Relaxed structures from a DFT study of Co at the coincidence interface of Cu(111) with two sheets of 2H-MoS2

They can include metastable forms and reference structures, such as a clean host or a free molecule. Learned potentials proposed many of the starting structures, and made any amorphous part.

A periodic cell (CoCu113Mo24S48, net moment 1.9 μB), relaxed in r2SCAN+rVV10 with the first 31 atoms held:
186
Lattice="-10.0695 4.3602 0 1.2587 -10.9005 0 0 0 24.2559" pbc="T T T"
Cu -2.632 -4.004 0.628
Cu -3.869 -6.248 0.667
Cu -1.297 -6.196 0.668
Cu -5.198 -4.065 0.668
Cu -0.071 -3.953 0.667
Cu -3.957 -1.812 0.667
Cu -1.402 -1.752 0.668
Cu 1.121 -10.512 0.813
Cu -2.593 -8.385 0.753
Cu -0.075 -8.361 0.813
Cu -6.429 -6.229 0.761
Cu -7.684 -4.04 0.813
Cu -8.876 -1.82 0.761
Cu -6.446 -1.847 0.753
Cu -7.65 0.378 0.776
Cu -5.177 0.36 0.776
Cu -2.661 0.397 0.761
Cu -6.398 2.511 0.776
Cu -8.927 2.58 0.753
S -2.632 -4.004 22.599
S -2.005 -9.454 22.706
S -7.037 -7.277 22.706
S -3.888 -6.867 22.655
S -0.783 -6.52 22.654
S -8.926 -4.731 22.714
S -5.735 -4.347 22.654
S -7.665 -1.823 22.706
S -4.483 -1.485 22.655
S -1.378 -1.145 22.654
S -9.595 0.699 22.655
S -6.408 1.083 22.722
Cu -2.605 -6.9 2.737
Cu -3.881 -4.744 2.695
Cu -1.367 -4.722 2.696
Cu -5.148 -2.582 2.736
Cu -2.643 -2.555 2.696
Cu -0.137 -2.538 2.736
Cu -1.36 -9.085 2.811
Cu -7.678 -6.907 2.811
Cu -5.133 -6.911 2.766
Cu -0.099 -6.897 2.787
Cu -6.398 -4.753 2.786
Cu -7.662 -2.567 2.811
Cu -8.933 -0.362 2.766
Cu -6.409 -0.388 2.785
Cu -3.894 -0.386 2.765
Cu -1.392 -0.369 2.785
Cu -7.677 1.818 2.786
Cu -5.133 1.813 2.786
Cu -8.923 -4.733 2.853
Cu -3.875 -7.631 4.811
Cu -1.369 -7.629 4.828
Cu -5.128 -5.462 4.818
Cu -2.625 -5.452 4.795
Cu -0.123 -5.45 4.818
Cu -6.391 -3.295 4.827
Cu -3.877 -3.296 4.793
Cu -1.382 -3.289 4.795
Cu -7.668 -1.104 4.82
Cu -5.14 -1.123 4.806
Cu -2.634 -1.122 4.816
Cu -0.125 -1.112 4.827
Cu -8.94 1.079 4.81
Cu -6.405 1.076 4.806
Cu -3.884 1.072 4.821
Cu -7.661 3.261 4.822
Cu -0.116 -9.832 4.854
Cu -7.654 -5.467 4.855
Cu -8.923 -3.276 4.855
Cu -7.67 0.344 6.843
Cu -5.141 0.337 6.84
Cu -6.399 2.53 6.845
Cu 1.143 -10.566 6.885
Cu -2.62 -8.362 6.866
Cu -0.112 -8.367 6.887
Cu -6.39 -6.2 6.882
Cu -3.871 -6.186 6.891
Cu -1.374 -6.179 6.899
Cu -7.652 -4.018 6.887
Cu -5.126 -4.023 6.893
Cu -2.627 -4.017 6.912
Cu -0.127 -4.013 6.893
Cu -3.883 -1.856 6.884
Cu -1.38 -1.852 6.893
Cu -8.925 -1.824 6.883
Cu -6.393 -1.848 6.86
Cu -2.635 0.333 6.879
Cu -8.934 2.519 6.863
Cu -1.372 -9.106 8.907
Cu -7.66 -6.939 8.903
Cu -5.114 -6.94 8.924
Cu -6.378 -4.764 8.935
Cu -8.916 -4.748 8.906
Cu -7.651 -2.563 8.904
Cu -8.924 -0.358 8.926
Cu -6.402 -0.39 8.858
Cu -3.906 -0.407 8.914
Cu -1.39 -0.403 8.932
Cu -7.661 1.795 8.865
Cu -5.137 1.791 8.864
Cu -2.61 -6.928 8.972
Co -0.105 -6.904 8.953
Cu -3.872 -4.759 9.004
Cu -1.365 -4.732 9.01
Cu -5.147 -2.582 8.955
Cu -2.641 -2.573 9.001
Cu -0.118 -2.557 8.963
Cu -6.397 1.063 10.842
Cu -0.111 -9.827 10.906
Cu -7.665 -5.495 10.91
Cu -8.886 -3.301 10.928
Cu -7.651 -1.09 10.894
Cu -3.901 1.047 10.893
Cu -7.64 3.23 10.897
Cu -3.849 -7.727 10.979
Cu -1.307 -7.69 10.998
Cu -5.15 -5.548 11.02
Cu -0.038 -5.446 11.033
Cu -6.442 -3.327 10.972
Cu -5.212 -1.112 10.958
Cu -2.685 -1.079 11.014
Cu -0.113 -1.06 10.976
Cu -8.878 1.129 10.975
Cu -2.587 -5.513 11.063
Cu -3.936 -3.312 11.056
Cu -1.36 -3.244 11.062
S -7.474 -3.624 13.245
S -10.009 4.332 13.247
S -3.713 -8.688 13.258
S -0.595 -8.34 13.261
S -5.576 -6.143 13.286
S -2.466 -5.784 13.341
S -4.305 -3.279 13.333
S -1.214 -2.94 13.338
S -9.426 -1.09 13.297
S -6.21 -0.745 13.25
S -3.063 -0.402 13.283
S -8.146 1.798 13.257
Mo -2.036 -9.453 14.846
Mo -7.067 -7.265 14.843
Mo -8.959 -4.727 14.835
Mo -7.705 -1.819 14.844
Mo -6.441 1.088 14.827
Mo -3.925 -6.897 14.883
Mo -0.787 -6.546 14.891
Mo -5.813 -4.351 14.878
Mo -2.664 -3.999 14.934
Mo -4.546 -1.458 14.875
Mo -1.397 -1.098 14.881
Mo -9.593 0.721 14.885
S -3.718 -8.74 16.404
S -0.562 -8.384 16.41
S -8.731 -6.528 16.405
S -5.616 -6.177 16.425
S -7.511 -3.63 16.404
S -9.367 -1.102 16.431
S -6.243 -0.719 16.4
S -3.08 -0.356 16.424
S -8.1 1.823 16.404
S -2.458 -5.835 16.468
S -4.364 -3.258 16.46
S -1.177 -2.896 16.465
S -3.913 -6.93 19.52
S -0.731 -6.566 19.522
S -5.802 -4.372 19.523
S -2.633 -4.005 19.473
S -4.526 -1.434 19.52
S -1.366 -1.077 19.523
S -9.53 0.709 19.52
S -2.007 -9.441 19.55
S -7.049 -7.286 19.551
S -8.926 -4.732 19.564
S -7.653 -1.829 19.55
S -6.409 1.082 19.557
Mo -2.43 -5.817 21.042
Mo -4.303 -3.274 21.042
Mo -1.164 -2.924 21.042
Mo -3.687 -8.724 21.108
Mo -0.54 -8.363 21.114
Mo -8.716 -6.553 21.114
Mo -5.573 -6.183 21.087
Mo -7.453 -3.639 21.114
Mo -9.345 -1.103 21.086
Mo -6.192 -0.732 21.108
Mo -3.048 -0.369 21.087
Mo -8.088 1.801 21.108
